First-principles data

r²SCAN predicts that Al3Ga2N4As (space group R3m) (remark: without LO-TO splitting) has a maximum zone-center phonon frequency (no LO-TO splitting) of 820 1/cm.

WC predicts that TiAgAl2 (space group Fm-3m) has a D(E) averaged from about 0.2 eV below to about 0.2 eV above EF of 0.876 states/eV per atom and a Fermi-surface average of vF of 2.756 10⁵ m/s.

r²SCAN+rVV10 gives SnGeO4 (space group P-42_1m) a cell volume per atom of 11 Å³/atom.

PET-MAD-S 1.6 (machine-learned potential) gives InGeSb (space group P6_3mc) (lattice fixed to that of InSnSb) (remark: without LO-TO splitting) a maximum zone-center phonon frequency (no LO-TO splitting) of 162 1/cm.

HSE06 predicts that SnLa3O (space group Pm-3m) (under biaxial strain of -0.8% in the (001) plane) has a lowest zone-center optical phonon frequency (negative if imaginary) of 93.90 1/cm.

HSE06 gives La2VNiO6 (space group R-3) (remark: not the ground state) a cell volume per atom of 12 Å³/atom.

M11-L gives Ca3Zn3BiP2H3 (space group R3) a calculated minimum direct band gap of 1.956 eV.

r²SCAN gives MnNb4 (space group I4/m) (under biaxial strain of +3% in the (001) plane) a calculated energy gap of 0.0 eV.